- Ge$_{3}$O$_{4}$ (Pbam), [100]–[010] shear strain: +1.12%: PBEsol energy relative to the unstrained cell 0.262 meV/atom, shear stress 0.602 GPa
- C$_{2}$N$_{2}$S$_{2}$Se (Pnma): LDA calculated smallest direct gap 2.181 eV
- CaNi$_{2}$AlGa (I$\bar{4}$m2): HSEsol calculated band gap 0.00 eV
- Ag$_{2}$ZnSiO$_{4}$ (Pc), (001)-plane biaxial strain: +1.6%, cell clamped out of plane: HSE06 calculated band gap 2.24 eV
- ScNiZnAl (F$\bar{4}$3m): MACE-MPA-0 (machine-learned potential) volume 15.0 Å³/atom
- cubic rubidium cadmium fluoride (Pm$\bar{3}$m): LDA median energy of the optical transitions 12.74 eV
- Nb2N (I41/amd): LDA volume 12.8 Å³/atom
- GaScAl$_{2}$N$_{4}$ (I$\bar{4}$m2): HSE06 calculated band gap 2.69 eV
- TaIrCo$_{4}$ (F$\bar{4}$3m), (001) in-plane biaxial strain of +0.75%: HSE06 magnetic moment 1.32 μB/atom
- Mn$_{2}$Fe$_{5}$Pt (P4mm): PBEsol lattice constant a 2.823 Å, lattice constant c 11.71 Å, density 10.39 g/cm³, mean distance to the nearest neighbour 2.447 Å
- C17H22B10 (P-1), at 1 GPa: HSE06+D3 longest distance from B to its first shell of neighbours 1.184 Å, change in volume -7.147 %
- CsLiZrF$_{6}$ (P312), (0001) in-plane biaxial strain of +3%: HSE06 (remark: doubtful) electron effective mass 1.53 m_e